HfSb2 (P4/nmm), face: (0 0 1), rich: Sb / r2SCAN+rVV10 / minimum surface energy among (001) terminations at the Sb-rich end of the chemical potential range 0.57 J/m²